A surface Ga atom (bonded to 3 As, and to Cl of the adsorbate; 0.2 Å below the adsorbate-free surface's top heavy atom) beside reacted SiHCl3 (split into Cl2HSi (on As) and Cl (on Ga)) on pristine GaAs (110) facet (coverage 0.74 per nm²) was studied in r2SCAN ΔSCF on r2SCAN+rVV10 geometries (remark: its lab check passed, but had no case like this; other products may be lower), where its XPS chemical shift of Ga 2p3/2 from the substrate component equals 0.16 eV, its Ga 2p3/2 initial-state shift vs. the substrate line equals -0.21 eV and its final-state (screening) contribution to the Ga 2p3/2 binding energy shift from the substrate line equals 0.37 eV.
Within HSE06 ΔSCF on r2SCAN+rVV10 geometries, a surface Ga atom (bonded to 4 O, and to 2 O of the adsorbate; 1.9 Å below the adsorbate-free surface's top heavy atom) beside the adsorbed product of the step OH* + HCOOH → O2CH* + H2O on hydroxylated β-Ga2O3(010) surface with 5.8 terminal and 5.8 bridging OH groups per nm² (coverage 0.73 per nm²) (remark: its lab check passed, but had no case like this; the product may have lower forms) is found to have a XPS chemical shift of Ga 2p3/2 from the substrate component of 0.19 eV.
A surface Ga atom (bonded to 3 N, and to F of the adsorbate; 0.1 Å below the adsorbate-free surface's top heavy atom) beside intact adsorbed MoF6 on pristine GaN (10-10) facet (coverage 1.01 per nm²) was studied in HSE06 ΔSCF on r2SCAN+rVV10 geometries (remark: its lab check passed, but had no case like this), where its XPS chemical shift of Ga 2p3/2 from the substrate component equals 0.53 eV.
Within r2SCAN ΔSCF on r2SCAN+rVV10 geometries, a Ga atom (in C4H10Ga; bonded to 2 C, and to 2 O of the surface) of the adsorbed product of the step O-H* + GaEt3 → O-GaEt2* + C2H6 on hydroxylated rutile SnO2(110), 4.7 OH_t and 4.7 OH_b per nm² (coverage 0.78 per nm²) (remark: not checked against measurements; the product may have lower forms) is found to have a ΔEB(Ga 2p3/2) referenced to Ga bonded to 3 C in gas-phase Ga(C2H5)3 of -0.71 eV, an initial-state part of the Ga 2p3/2 shift (relative to Ga bonded to 3 C in gaseous GaEt3) of 0.16 eV and a final-state (screening) part of the Ga 2p3/2 shift (relative to Ga bonded to 3 C in gaseous GaEt3) of -0.87 eV.